Computed values

Calculations on NaEuSe2O8 (space group P-1) with DFT (r2SCAN) yield a volume of 13.8 Å³ per atom. Calculations on ordered Mg1.5Zn0.5Pd (space group P4/mmm) with DFT (r2SCAN) yield a wavelength (dip in reflectance) of 580 nm and a reflectance (dip in reflectance) of 69 %.